Simulation summary

Compound	Space group	Case	Method	Result
Hf3CO2	Immm	(001) in-plane biaxial strain of +2%	mBEEF	average DOS within approximately ±0.2 eV of the Fermi level 0.324 states/eV per atom
HfNiBi	F-43m	-3% biaxial strain in the (110) plane	SCAN	average DOS within approximately ±0.2 eV of the Fermi level 0.537 states/eV per atom; average Fermi velocity 5.024 10⁵ m/s
W2PtPd3	Pmm2	-	PBEsol	average DOS within approximately ±0.2 eV of the Fermi level 0.567 states/eV per atom; polycrystalline shear modulus in the Voigt-Reuss-Hill approximation 130.9 GPa; Young's modulus (Voigt–Reuss–Hill average) 340.4 GPa; Drude plasma energy ħω_p averaged over directions 5.301 eV; direction-averaged ρλ 9.924 10⁻¹⁶ Ω m²; ν_VRH 0.300
TiCoAuGa intermetallic	I-4m2	at a pressure of 4 GPa	LDA	average DOS within approximately ±0.2 eV of the Fermi level 0.525 states/eV per atom; average Fermi velocity 2.195 10⁵ m/s; DOS spin polarization near E_F 25.65 %; maximum local spin moment 0.814 Bohr magnetons